At the rev-vdW-DF2 level, AlH3Cl adsorbed on Ru(0001) shows a smallest bond length between Al of the adsorbate and Ru of the surface of 2.54 Å, a smallest bond length between H of the adsorbate and Ru of the surface of 1.68 Å, a r(Al–Cl) within the adsorbate of 2.11 Å and a maximum Al-H bond length within the adsorbate of 1.91 Å.